* α-cristobalite SiO2(101) with 2.4 OSiMe3 and 2.4 OH per nm², Si atom (in a molecule with no bond to the surface; bonded to 4 O) of intact adsorbed Si(OEt)4, coverage 0.61 per nm²: r2SCAN ΔSCF on r2SCAN+rVV10 geometries (remark: not checked against measurements; one of several forms of this termination) core-level Si 2p3/2 binding-energy shift (relative to Si bonded to 4 O in gaseous Si(OEt)4) -0.21 eV, initial-state part of the Si 2p3/2 shift (relative to Si bonded to 4 O in gaseous Si(OEt)4) 0.50 eV, final-state (screening) part of the Si 2p3/2 shift (relative to Si bonded to 4 O in gaseous Si(OEt)4) -0.71 eV
* clean monoclinic HfO$_{2}$(001) surface, Si atom (bonded to 4 C) of intact adsorbed SiMe4, θ = 0.95 nm⁻²: PBEsol ΔSCF on r2SCAN+rVV10 geometries (remark: not checked against measurements; the surface is metastable, as it has a lower form) core-level Si 2p3/2 binding-energy shift (relative to Si bonded to 4 C in gaseous SiMe4) -0.02 eV
* Ru(0001), with a quarter layer of O in hcp hollows (2×2), Si atom (bonded to 2 H and 2 N) of intact adsorbed SiH2(NHtBu)2, coverage 0.57 per nm²: r2SCAN ΔSCF on r2SCAN+rVV10 geometries (remark: not checked against measurements; at best metastable, as a reacted form is lower) core-level Si 2p3/2 binding-energy shift (relative to Si bonded to 2 H and 2 N in gaseous SiH2(NHtBu)2, after adding the adsorbate-free surface's work function) -0.30 eV, initial-state part of the Si 2p3/2 shift (relative to Si bonded to 2 H and 2 N in gaseous SiH2(NHtBu)2, after adding the adsorbate-free surface's work function) 1.91 eV, final-state (screening) part of the Si 2p3/2 shift (relative to Si bonded to 2 H and 2 N in gaseous SiH2(NHtBu)2, after adding the adsorbate-free surface's work function) -2.21 eV
* adsorbate-free Al(111), Si atom (in Cl2HSi; bonded to H and 2 Cl, and to Al of the surface) of reacted SiHCl3 (split into Cl2HSi (on Al) and Cl (on Al)), θ = 0.91 nm⁻²: RPBE ΔSCF on r2SCAN+rVV10 geometries (remark: not checked against measurements; other products may be lower) vacuum-referenced Si 2p3/2 BE shift (WF of the adsorbate-free surface added) from Si coordinated to H and 3 Cl in SiHCl$_{3}$ vapor -4.34 eV
* clean AlN(10$\bar{1}$0) slab, Si atom (in H2ISi; bonded to 2 H and I, and to N of the surface) of reacted SiH2I2 (split into H2ISi (on Al and N) and I (on Al)), θ = 1.08 nm⁻²: r2SCAN ΔSCF on r2SCAN+rVV10 geometries (remark: not checked against measurements; other products may be lower) ΔBE(Si 2p3/2) vs. Si bonded to 2 H and 2 I in SiH$_{2}$I$_{2}$(g) -1.66 eV, silicon 2p3/2 binding-energy shift due to initial-state effects, relative to Si bonded to 2 H and 2 I in an isolated SiH$_{2}$I$_{2}$ molecule -0.60 eV, final-state contribution to the Si 2p3/2 core-level shift relative to Si bonded to 2 H and 2 I in gas-phase SiH$_{2}$I$_{2}$ -1.06 eV